Relaxed structures from a DFT study of an O vacancy near the interface of amorphous SiO2 on β-Ga2O3(010)

They can include metastable forms and reference structures, such as a clean host or a free molecule. Learned potentials proposed many of the starting structures, and made any amorphous part.

A periodic cell (Ga64O175Si40, charge +2), relaxed in HSE06:
279
Lattice="12.2476 0 0 -2.7362 11.2917 0 0 0 24.9266" pbc="T T T"
O 1.211 3.071 0.159
O 8.728 5.093 0.35
Ga 9.782 6.678 0.444
O 9.923 2.694 0.451
Ga 6.718 5.085 0.504
O 7.633 10.468 0.534
Ga 4.109 0.897 0.645
Ga 0.201 4.502 0.596
O 6.108 1.312 0.804
O 5.264 4.144 0.783
O 4.587 6.995 0.787
O 8.405 8.029 0.769
O 3.987 9.559 0.815
O 1.112 6.058 0.913
O 2.232 0.633 1.029
O 0.577 8.768 0.991
Ga 5.564 10.35 0.957
Ga -2.135 11.175 0.975
Ga 2.875 6.37 1.216
O -1.512 6.773 2.038
O -0.738 4.095 2.197
Ga 0.398 7.418 2.189
Ga 2.886 9.498 2.22
O -2.234 9.762 2.187
O 0.017 1.133 2.308
Ga 4.457 3.796 2.295
O 6.919 5.871 2.281
Ga 7.074 1.497 2.385
O 3.778 2.095 2.39
O 7.833 3.182 2.406
Ga 9.743 3.338 2.362
Ga 5.65 7.185 2.39
O 6.337 8.901 2.375
O 1.792 10.917 2.369
O 8.343 0.157 2.49
Ga 1.882 1.741 2.463
O 3.162 5.098 2.509
O 2.428 7.662 2.528
Ga 8.27 9.038 2.465
Ga 7.233 4.56 3.727
Ga 9.875 6.521 3.678
Ga -1.087 9.902 3.692
Ga 11.241 0.837 3.766
O 10.022 2.205 3.813
Ga 0.262 4.258 3.753
O 9.231 4.774 3.766
O 8.605 7.842 3.845
O 0.021 8.454 3.782
O 3.956 9.595 3.843
O 2.281 0.36 3.906
Ga 4.299 0.642 3.877
O 6.11 1.284 3.926
O 1.518 2.931 3.862
O 5.427 3.965 3.884
O 0.869 6.002 3.878
O 4.734 6.895 3.935
Ga 5.775 10.175 3.908
O 7.826 10.39 3.875
Ga 2.873 6.291 3.995
O -0.045 1.038 5.338
Ga 1.781 1.665 5.341
Ga 9.693 3.388 5.297
O -0.732 3.996 5.298
O -1.478 6.667 5.291
Ga 0.354 7.298 5.314
O -2.05 9.651 5.297
O 8.334 0.021 5.44
Ga 7.129 1.398 5.427
O 3.761 1.944 5.404
O 7.756 3.145 5.404
Ga 4.411 3.702 5.393
O 7.023 5.664 5.381
Ga 5.785 7.019 5.434
O 2.354 7.582 5.443
O 6.358 8.801 5.399
Ga 8.356 9.046 5.356
Ga 2.988 9.35 5.362
O 1.751 10.704 5.424
O 3.182 5.071 5.451
Ga 11.219 0.792 6.847
O 9.957 2.11 6.768
Ga 0.289 4.164 6.803
Ga 9.745 6.441 6.799
Ga -1.052 9.804 6.835
O 2.272 0.284 6.905
Ga 4.263 0.576 6.921
O 6.099 1.181 6.947
O 1.502 2.804 6.855
Ga 7.21 4.445 6.87
O 9.198 4.662 6.898
O 0.913 5.903 6.88
Ga 2.929 6.238 6.938
O 8.572 7.843 6.854
O 0.095 8.383 6.922
O 3.973 9.52 6.931
Ga 5.815 10.099 6.894
O 7.849 10.348 6.887
O 5.373 3.864 6.976
O 4.799 6.832 6.98
Ga 9.738 3.206 8.221
Ga 1.754 1.572 8.302
O -0.745 3.938 8.333
O -1.482 6.483 8.33
Ga 0.365 7.078 8.349
Ga 8.339 9.084 8.318
O 8.352 0.047 8.406
O -0.085 0.977 8.425
O 3.729 1.887 8.423
O 7.789 3.113 8.449
O 2.304 7.58 8.428
O 6.36 8.81 8.449
O -2.04 9.591 8.394
Ga 7.075 1.356 8.474
Ga 4.331 3.674 8.516
O 3.16 5.083 8.462
O 6.995 5.576 8.508
Ga 5.816 7.011 8.514
Ga 2.971 9.329 8.46
O 1.726 10.678 8.518
O 1.473 2.737 9.768
Ga 0.313 4.139 9.815
O 8.583 7.87 9.781
O 10.101 2.304 9.893
Ga 6.982 4.329 9.95
O 0.908 5.869 9.872
Ga 2.865 6.312 9.936
Ga 5.81 10.167 9.873
O 7.782 10.432 9.935
O 2.268 0.161 9.987
Ga 4.231 0.653 9.972
Ga 11.213 0.842 10
O 6.086 1.155 10.013
Ga 10.091 6.86 9.965
O 4.744 6.997 9.989
O 3.964 9.632 9.985
Ga -1.129 9.732 9.984
O 5.234 3.796 10.118
O -0.551 7.945 10.195
O 9.495 5.464 11.109
O 7.917 3.227 11.159
O 2.297 7.677 11.233
Ga 1.813 1.725 11.31
Ga 8.155 8.84 11.314
O 3.656 1.847 11.354
Ga 9.796 3.36 11.439
O -0.549 3.846 11.438
O 3.528 5.304 11.445
O 6.912 5.691 11.418
O 9.88 9.695 11.416
O 8.232 0.154 11.478
Ga 7.077 1.615 11.525
O 0.074 0.927 11.617
Ga 5.135 6.306 11.631
O 6.349 9.139 11.629
Ga 3.033 9.313 11.573
Ga 3.836 3.585 11.834
Ga 0.61 7.205 11.791
O 1.563 10.434 11.816
Si 8.328 5.993 12.236
O 1.84 3.309 12.407
O 8.523 7.532 12.525
Si -2.275 10.874 12.528
Si 5.571 10.232 12.613
O -0.086 8.584 12.738
Si 0.458 4.134 12.764
O 0.556 5.718 12.818
O 5.978 1.7 12.92
O 9.86 2.368 12.932
O -0.733 11.149 12.924
O 4.138 9.644 12.95
Si 0.518 10.028 13.033
O 4.981 6.628 13.376
O 4.786 3.938 13.549
O 8.546 5.12 13.555
O 8.952 10.468 13.664
O 6.387 10.746 13.874
O -0.208 3.382 14.024
Si 5.795 2.668 14.161
Si 10.642 2.605 14.32
Si 4.536 5.461 14.373
O 1.071 10.027 14.537
O 7.202 3.225 14.652
Si 7.763 10.931 14.697
Si 8.387 4.275 14.945
O 2.995 5.486 14.857
O 10.838 1.168 15.048
O 9.761 3.537 15.287
O 4.999 1.985 15.353
O 5.581 5.371 15.563
O 1.317 7.515 15.581
Si 1.258 9.128 15.881
O 7.681 9.956 15.95
Si 2.332 6.338 16.096
O 8.045 5.144 16.239
O 6.989 7.451 16.35
O 2.667 9.567 16.519
Si 6.68 5.91 16.624
O 5.179 9.302 16.616
O 3.62 7.122 16.713
Si 6.736 8.963 16.811
Si 4.627 2.079 16.922
O 3.125 1.513 17.038
O 0.135 9.484 16.979
O 1.627 5.288 17.122
Si 3.821 8.671 17.188
O 4.69 3.62 17.407
O 5.63 1.235 17.868
O 6.206 5.574 18.132
O 0.834 1.894 18.317
O 10.56 2.151 18.394
O 7.032 9.068 18.368
Si 2.36 1.423 18.46
O 8.017 2 18.514
O 8.807 10.974 18.458
Si -0.006 9.701 18.584
Si 5.314 4.354 18.723
Si 1.099 5.486 18.669
O -0.504 5.372 18.779
O 3.711 8.621 18.801
Si 11.761 1.222 18.924
O 1.581 6.994 18.94
O -1.157 8.684 19.041
O -0.428 11.199 18.956
Si 6.539 1.742 19.119
Si 9.291 2.672 19.239
O 9.41 4.276 19.365
O 1.348 9.471 19.434
Si 7.879 9.983 19.361
O 3.144 2.368 19.499
O 6.11 3.24 19.577
Si 2.357 8.225 19.609
O 4.158 4.838 19.732
O 1.66 4.482 19.813
Si 10.569 5.274 19.889
O 9.851 6.684 20.122
O 6.418 0.709 20.347
Si 3.041 3.782 20.293
Si 10.151 8.247 20.257
O 8.751 9.008 20.273
O 6.925 10.838 20.338
O 11.687 1.16 20.558
O 9.291 2.108 20.757
O 2.649 7.813 21.124
Si 10.194 0.837 21.185
O -1.002 4.87 21.324
O -1.396 8.637 21.66
Si 5.745 0.378 21.79
O 4.237 0.936 21.814
O 3.247 3.415 21.856
O 3.206 10.103 22.129
Si 2.849 8.582 22.522
O 10.097 0.564 22.725
Si 3.444 2.019 22.746
Si 11.094 4.213 22.77
O 6.556 1.193 22.929
O -0.242 2.888 22.867
O 9.519 3.806 22.948
O 1.921 1.461 22.965
O 4.071 7.747 23.243
Si -1.877 8.712 23.18
O 1.511 8.428 23.422
O 8.822 9.283 23.365
O 10.342 7.252 23.806
Si 0.77 2.101 23.851
O 6.361 6.254 24.042
O -0.879 9.685 24.007
O 4.082 2.201 24.191
O -0.901 4.989 24.179
Si 5.28 7.414 24.221
O 6.22 8.787 24.317
Si 7.012 1.538 24.39
O 7.492 3.113 24.393
Si 8.999 3.698 24.443
O -0.14 0.864 24.505
Ga 10.208 0.916 24.453
Si 0.711 9.422 24.464
O 1.544 10.76 24.459
Si 7.806 9.071 24.57
O 8.336 0.621 24.76

A periodic cell (Ga64O175Si40, charge +1, net moment 1 μB), relaxed in HSE06:
279
Lattice="12.2476 0 0 -2.7362 11.2917 0 0 0 24.9266" pbc="T T T"
O 1.214 3.106 0.156
O 8.729 5.131 0.343
Ga 9.781 6.721 0.432
O 9.922 2.731 0.462
Ga 6.718 5.119 0.512
O 7.626 10.503 0.537
Ga 0.207 4.538 0.603
Ga 4.105 0.901 0.669
O 6.105 1.345 0.815
O 5.256 4.181 0.769
O 4.594 7.034 0.785
O 8.406 8.069 0.762
O 3.983 9.605 0.808
O 1.121 6.096 0.901
O 2.218 0.667 1.033
O 0.538 8.786 0.97
Ga 5.564 10.382 0.976
Ga -2.156 11.226 1.004
Ga 2.88 6.41 1.214
O -1.511 6.811 2.018
O -0.728 4.134 2.201
Ga 0.404 7.453 2.193
Ga 2.893 9.543 2.224
O -2.241 9.799 2.186
O 0.005 1.182 2.321
Ga 4.455 3.832 2.287
O 6.918 5.907 2.274
Ga 7.08 1.54 2.394
O 3.775 2.131 2.383
O 7.833 3.224 2.394
Ga 9.746 3.394 2.387
Ga 5.653 7.222 2.395
O 6.331 8.941 2.36
O 1.785 10.958 2.362
O 8.346 0.199 2.497
Ga 1.881 1.777 2.476
O 3.167 5.141 2.506
O 2.431 7.712 2.51
Ga 8.263 9.083 2.466
Ga 7.235 4.592 3.733
O 9.235 4.822 3.74
Ga 9.867 6.569 3.655
Ga -1.086 9.941 3.692
Ga 11.234 0.885 3.785
O 10.023 2.259 3.833
Ga 0.27 4.306 3.764
O 8.596 7.885 3.837
O 0.033 8.505 3.769
O 3.955 9.643 3.837
O 2.274 0.402 3.902
Ga 4.296 0.688 3.881
O 6.11 1.323 3.925
O 1.52 2.974 3.863
O 5.421 4.004 3.872
O 0.874 6.053 3.857
O 4.73 6.938 3.933
Ga 5.774 10.22 3.923
O 7.818 10.437 3.864
Ga 2.873 6.334 3.999
O -1.458 6.724 5.245
Ga 9.713 3.438 5.333
O -0.711 4.052 5.31
Ga 0.367 7.354 5.322
O -2.063 9.699 5.279
O 8.335 0.07 5.445
O -0.055 1.086 5.351
Ga 7.128 1.446 5.432
Ga 1.776 1.71 5.357
O 3.757 1.992 5.39
O 7.761 3.19 5.375
Ga 4.402 3.754 5.385
O 7.021 5.707 5.355
Ga 5.782 7.058 5.437
O 2.357 7.63 5.425
O 6.347 8.842 5.378
Ga 8.347 9.098 5.362
Ga 2.987 9.396 5.362
O 1.749 10.749 5.408
O 3.163 5.119 5.453
O 9.968 2.192 6.812
Ga 0.305 4.239 6.826
Ga 7.228 4.483 6.843
O 9.215 4.733 6.831
Ga 9.795 6.518 6.76
O 8.569 7.884 6.832
Ga -1.075 9.856 6.827
O 2.267 0.334 6.888
Ga 4.261 0.605 6.921
Ga 11.198 0.843 6.862
O 6.092 1.22 6.939
O 1.505 2.86 6.859
O 5.385 3.921 6.945
O 0.884 5.992 6.904
O 0.086 8.45 6.886
O 3.972 9.555 6.921
Ga 5.816 10.132 6.9
O 7.839 10.389 6.873
Ga 2.91 6.286 6.959
O 4.809 6.841 6.982
Ga 1.754 1.623 8.305
Ga 9.74 3.306 8.284
Ga 8.345 9.098 8.341
O 8.342 0.061 8.409
O -0.075 1.024 8.415
O 3.728 1.919 8.412
O 7.777 3.117 8.393
O -0.72 4.007 8.353
O 3.132 5.078 8.444
O -1.551 6.617 8.37
Ga 0.327 7.228 8.416
O 2.359 7.584 8.41
O 6.348 8.823 8.415
O -2.065 9.639 8.376
Ga 7.064 1.365 8.476
Ga 4.352 3.707 8.5
O 7.094 5.637 8.487
Ga 5.833 7.024 8.515
Ga 2.976 9.344 8.464
O 1.747 10.714 8.489
Ga 9.365 6.139 9.579
O 1.476 2.763 9.798
O 8.507 7.772 9.758
O 10.113 2.295 9.906
Ga 0.311 4.168 9.856
Ga 7.052 4.272 9.911
O 0.915 5.894 9.93
Ga 2.894 6.292 9.928
Ga -1.065 9.697 9.922
Ga 5.84 10.157 9.864
O 7.803 10.414 9.858
O 2.265 0.189 9.961
Ga 4.218 0.678 9.953
Ga 11.209 0.824 9.976
O 6.071 1.132 10.013
O 5.321 3.821 10.014
O 4.783 6.923 9.996
O -0.015 8.243 9.978
O 3.992 9.606 9.979
O 7.903 3.144 11.156
Ga 1.793 1.659 11.278
O 2.43 7.576 11.303
Ga 8.21 8.684 11.331
O 3.642 1.836 11.386
O 3.545 5.168 11.408
O 9.5 5.354 11.371
O 9.898 9.6 11.357
O 8.244 0.129 11.467
Ga 7.054 1.562 11.531
Ga 9.775 3.34 11.459
O -0.537 3.783 11.462
O 6.946 5.619 11.451
O 0.069 0.85 11.599
Ga 5.148 6.135 11.604
Ga 0.643 7.159 11.613
O 6.425 9.143 11.604
Ga 3.072 9.25 11.574
O 1.6 10.365 11.829
Ga 3.64 3.519 12.06
Si 8.291 5.923 12.389
O 1.788 3.206 12.513
Si -2.268 10.777 12.474
O 8.448 7.473 12.649
O -0.091 8.473 12.649
Si 5.616 10.201 12.591
Si 0.426 4.128 12.789
O 0.617 5.695 12.762
O 4.195 9.598 12.94
O -0.729 11.045 12.875
O 5.995 1.637 12.962
O 9.834 2.364 12.969
Si 0.511 9.908 12.975
O 4.974 6.521 13.349
O 4.761 3.859 13.648
O 8.972 10.393 13.636
O 8.396 5.088 13.742
O 6.413 10.737 13.859
O -0.269 3.438 14.074
Si 5.778 2.57 14.215
Si 10.625 2.58 14.347
Si 4.55 5.418 14.413
O 1.019 9.906 14.503
Si 7.797 10.889 14.666
O 7.148 3.119 14.805
O 3.004 5.42 14.891
O 10.894 1.123 15.023
Si 8.332 4.175 15.08
O 4.951 1.863 15.376
O 9.717 3.435 15.366
O 5.603 5.406 15.6
O 1.28 7.43 15.612
Si 1.227 9.052 15.858
O 7.683 9.917 15.928
Si 2.309 6.267 16.113
O 8.015 5.02 16.401
O 7.09 7.41 16.461
O 5.164 9.181 16.516
O 2.647 9.501 16.473
Si 6.689 5.883 16.7
O 3.586 7.054 16.742
Si 6.728 8.937 16.792
Si 4.602 2.023 16.939
O 0.12 9.444 16.965
O 3.093 1.483 17.065
O 1.61 5.22 17.149
Si 3.803 8.614 17.148
O 4.687 3.575 17.399
O 5.6 1.193 17.905
O 6.14 5.572 18.188
O 0.806 1.874 18.325
O 10.529 2.145 18.401
O 6.899 9.165 18.357
Si 2.325 1.385 18.479
O 7.983 2.003 18.524
O 8.769 10.97 18.475
Si -0.037 9.662 18.565
Si 5.267 4.323 18.732
Si 1.081 5.45 18.687
O -0.527 5.37 18.783
O 3.694 8.618 18.766
Si 11.729 1.217 18.933
O 1.594 6.946 18.961
O -1.199 8.651 19.011
O -0.467 11.155 18.954
Si 6.512 1.726 19.139
Si 9.262 2.668 19.247
O 9.389 4.27 19.376
O 1.316 9.429 19.417
Si 7.817 9.988 19.362
O 3.102 2.324 19.528
O 6.062 3.217 19.599
Si 2.355 8.208 19.593
O 4.094 4.801 19.722
O 1.607 4.435 19.84
Si 10.551 5.266 19.896
O 9.821 6.667 20.132
Si 10.101 8.235 20.229
O 8.678 8.95 20.209
Si 2.995 3.744 20.31
O 6.417 0.701 20.372
O 6.91 10.835 20.387
O 11.663 1.169 20.567
O 9.262 2.106 20.764
O 2.667 7.835 21.114
Si 10.177 0.849 21.208
O -1.007 4.873 21.324
O -1.455 8.671 21.619
Si 5.743 0.385 21.816
O 4.231 0.934 21.831
O 3.23 3.405 21.872
O 3.219 10.113 22.151
Si 2.857 8.589 22.521
O 10.09 0.6 22.749
Si 3.436 2.012 22.768
Si 11.098 4.231 22.779
O 6.549 1.216 22.944
O -0.236 2.907 22.867
O 1.912 1.46 22.982
O 9.524 3.825 22.958
O 4.078 7.753 23.236
Si -1.894 8.739 23.153
O 1.518 8.438 23.416
O 8.814 9.327 23.358
O 10.311 7.274 23.772
Si 0.768 2.124 23.863
O -0.868 9.698 23.95
O 6.369 6.281 24.039
O 4.077 2.206 24.206
O -0.886 5.022 24.173
Si 5.289 7.44 24.221
O 6.221 8.817 24.304
Si 7.008 1.569 24.404
O 7.49 3.142 24.392
Si 0.703 9.435 24.448
O -0.151 0.898 24.52
Ga 10.199 0.958 24.478
Si 8.996 3.727 24.453
O 1.534 10.777 24.456
Si 7.803 9.11 24.567
O 8.332 0.654 24.772

A periodic cell (Ga64O175Si40), relaxed in HSE06:
279
Lattice="12.2476 0 0 -2.7362 11.2917 0 0 0 24.9266" pbc="T T T"
O 1.212 3.127 0.133
O 8.733 5.153 0.332
O 9.925 2.756 0.453
Ga 6.717 5.131 0.514
Ga 9.763 6.757 0.459
O 7.615 10.526 0.533
Ga 0.21 4.563 0.586
Ga 4.098 0.912 0.681
O 6.101 1.369 0.818
O 5.251 4.195 0.761
O 4.595 7.059 0.771
O 8.398 8.099 0.771
O 3.988 9.638 0.811
O 1.118 6.121 0.885
O 2.204 0.691 1.034
O 0.471 8.795 0.951
Ga 5.569 10.41 0.995
Ga -2.176 11.263 1.033
Ga 2.875 6.443 1.204
O -1.52 6.837 2.031
O -0.722 4.157 2.186
Ga 0.397 7.476 2.198
Ga 2.907 9.578 2.236
O -2.25 9.826 2.193
O -0.004 1.218 2.339
Ga 4.448 3.858 2.284
O 6.913 5.932 2.259
Ga 7.08 1.571 2.397
O 3.771 2.154 2.37
O 7.832 3.253 2.377
Ga 9.745 3.439 2.406
Ga 5.653 7.25 2.383
O 6.329 8.972 2.357
O 1.776 10.979 2.362
O 8.348 0.232 2.506
Ga 1.882 1.8 2.487
O 3.163 5.173 2.491
O 2.423 7.751 2.485
Ga 8.256 9.116 2.485
Ga 7.23 4.613 3.732
O 9.23 4.862 3.717
Ga 9.86 6.604 3.675
Ga -1.09 9.967 3.701
Ga 11.229 0.927 3.813
Ga 0.271 4.339 3.757
O 0.868 6.091 3.828
O 0.034 8.541 3.764
O 3.955 9.679 3.844
O 2.267 0.43 3.902
Ga 4.295 0.71 3.89
O 6.108 1.345 3.921
O 10.021 2.303 3.852
O 1.521 3.004 3.862
O 5.409 4.024 3.866
O 4.716 6.976 3.909
O 8.595 7.926 3.851
Ga 5.775 10.257 3.942
O 7.814 10.477 3.867
Ga 2.865 6.364 3.991
O -1.452 6.768 5.249
O 7.754 3.227 5.346
O -0.697 4.087 5.306
O 6.994 5.743 5.31
Ga 0.368 7.394 5.327
O -2.058 9.747 5.288
O -0.063 1.128 5.376
Ga 7.125 1.485 5.433
Ga 1.772 1.739 5.367
O 3.754 2.012 5.378
Ga 9.721 3.472 5.378
Ga 4.385 3.779 5.389
O 3.146 5.143 5.433
Ga 5.764 7.095 5.419
O 2.348 7.664 5.4
O 6.34 8.877 5.371
Ga 8.348 9.15 5.387
Ga 2.984 9.424 5.372
O 1.743 10.774 5.406
O 8.336 0.111 5.454
Ga 0.32 4.27 6.827
Ga 7.211 4.531 6.81
O 9.209 4.791 6.772
Ga 9.807 6.564 6.78
O 8.581 7.929 6.83
Ga -1.072 9.895 6.842
O 2.287 0.374 6.905
Ga 4.269 0.633 6.929
Ga 11.177 0.898 6.897
O 6.086 1.235 6.927
O 9.979 2.277 6.875
O 1.533 2.898 6.857
O 5.367 3.937 6.939
O 0.894 6.028 6.883
O 4.761 6.889 6.94
O 0.102 8.498 6.882
O 3.97 9.583 6.925
Ga 5.823 10.16 6.913
O 7.832 10.431 6.871
Ga 2.897 6.3 6.959
Ga 1.772 1.677 8.313
O 7.746 3.119 8.325
O 7.038 5.691 8.346
O 8.32 0.066 8.417
O -0.044 1.049 8.419
Ga 9.727 3.452 8.368
O -0.662 4.017 8.358
O 3.127 5.085 8.438
O -1.518 6.644 8.367
Ga 0.313 7.258 8.419
O 2.35 7.601 8.412
O 6.347 8.823 8.411
Ga 8.355 9.077 8.379
O -2.06 9.657 8.381
Ga 7.063 1.385 8.468
O 3.763 1.978 8.453
Ga 5.788 7.033 8.482
Ga 2.979 9.358 8.475
O 1.769 10.748 8.492
Ga 4.414 3.775 8.555
Ga 9.404 5.964 9.577
O 1.502 2.761 9.838
Ga 7.279 4.339 9.824
O 8.571 7.704 9.759
O 7.809 10.434 9.794
O 10.133 2.311 9.924
Ga 0.332 4.164 9.88
O 0.901 5.904 9.948
Ga 2.879 6.292 9.936
Ga -1.073 9.689 9.932
Ga 5.865 10.154 9.861
O 2.284 0.18 9.973
Ga 4.225 0.703 9.956
Ga 11.208 0.836 9.965
O 6.064 1.199 10.013
O 5.466 4.064 10.029
O 4.764 6.875 9.977
O 0.021 8.274 9.986
O 4.002 9.596 9.989
O 7.93 3.132 11.152
Ga 1.792 1.606 11.285
O 3.466 5.022 11.333
O 2.433 7.537 11.329
Ga 8.238 8.549 11.349
O 3.646 1.818 11.424
O 7.1 5.65 11.377
Ga 5.219 5.765 11.378
O 9.88 9.565 11.363
O 8.245 0.105 11.462
Ga 7.088 1.567 11.525
Ga 9.79 3.362 11.486
O -0.496 3.729 11.482
O 0.066 0.814 11.603
O 9.641 5.332 11.589
Ga 0.646 7.119 11.621
Ga 3.11 9.195 11.592
O 6.494 9.154 11.584
O 1.633 10.311 11.865
Ga 3.529 3.467 12.183
Si 8.351 5.895 12.448
Si -2.274 10.742 12.476
O 1.742 3.101 12.623
Si 5.654 10.174 12.577
O 8.48 7.449 12.749
O -0.09 8.423 12.668
Si 0.409 4.091 12.826
O 0.661 5.649 12.78
O 4.252 9.538 12.945
O -0.723 10.999 12.852
O 6.053 1.58 12.981
O 9.825 2.349 12.987
Si 0.516 9.863 12.972
O 5.029 6.295 13.135
O 4.726 3.753 13.701
O 9.011 10.392 13.685
O 8.256 5.053 13.805
O 6.439 10.722 13.851
O -0.32 3.463 14.124
Si 5.771 2.48 14.238
Si 4.584 5.376 14.335
Si 10.59 2.572 14.372
O 0.995 9.881 14.514
Si 7.808 10.885 14.676
O 3.04 5.437 14.845
O 7.087 3.062 14.913
O 10.882 1.12 15.052
Si 8.271 4.136 15.127
O 4.934 1.732 15.373
O 9.665 3.405 15.397
O 5.606 5.464 15.55
O 1.284 7.401 15.6
Si 1.213 9.019 15.855
O 7.671 9.923 15.949
Si 2.331 6.245 16.08
O 7.979 4.992 16.451
O 7.102 7.416 16.494
O 5.145 9.163 16.505
O 2.624 9.479 16.484
Si 6.666 5.891 16.689
O 3.582 7.036 16.748
Si 6.711 8.941 16.798
Si 4.592 1.96 16.926
O 0.098 9.39 16.965
O 3.077 1.439 17.065
O 1.63 5.194 17.119
Si 3.789 8.597 17.148
O 4.691 3.527 17.35
O 5.581 1.15 17.919
O 6.073 5.574 18.161
O 0.797 1.831 18.325
O 10.518 2.077 18.389
O 6.841 9.187 18.366
Si 2.315 1.339 18.478
O 7.973 1.965 18.516
O 8.779 10.917 18.511
Si -0.063 9.614 18.561
Si 5.24 4.295 18.686
O -0.523 5.345 18.744
Si 1.088 5.413 18.655
O 3.681 8.604 18.768
Si 11.725 1.172 18.941
O 1.61 6.897 18.967
O -1.238 8.617 19.002
O -0.481 11.11 18.954
Si 6.501 1.708 19.134
Si 9.258 2.625 19.229
O 9.403 4.225 19.338
O 1.285 9.376 19.416
Si 7.794 9.953 19.38
O 3.098 2.275 19.527
O 6.055 3.209 19.562
Si 2.346 8.175 19.592
O 4.063 4.758 19.678
O 1.587 4.378 19.805
Si 10.559 5.225 19.861
O 9.811 6.613 20.109
Si 10.067 8.183 20.218
O 8.628 8.868 20.198
Si 2.979 3.704 20.289
O 6.413 0.705 20.384
O 6.916 10.808 20.422
O 11.661 1.155 20.574
O 9.256 2.084 20.755
O 2.659 7.826 21.119
Si 10.177 0.839 21.221
O -0.997 4.834 21.287
O -1.492 8.626 21.604
Si 5.74 0.385 21.828
O 4.224 0.923 21.836
O 3.22 3.389 21.855
O 3.22 10.112 22.148
Si 2.862 8.588 22.522
O 10.084 0.608 22.762
Si 3.427 2.005 22.768
Si 11.105 4.222 22.757
O -0.25 2.884 22.852
O 9.525 3.841 22.948
O 6.542 1.22 22.952
O 1.903 1.456 22.98
Si -1.898 8.738 23.146
O 4.092 7.757 23.22
O 1.535 8.44 23.431
O 8.817 9.34 23.359
O 10.311 7.289 23.798
Si 0.762 2.127 23.861
O -0.849 9.714 23.881
O 6.373 6.286 24.031
O -0.851 5.033 24.126
O 4.071 2.209 24.201
Si 5.3 7.45 24.212
O 6.227 8.827 24.287
Si 7.004 1.588 24.41
O 7.491 3.161 24.38
Si 8.998 3.749 24.445
Si 0.695 9.444 24.442
O -0.158 0.911 24.529
Ga 10.193 0.987 24.489
O 1.53 10.784 24.468
Si 7.801 9.133 24.567
O 8.328 0.678 24.779
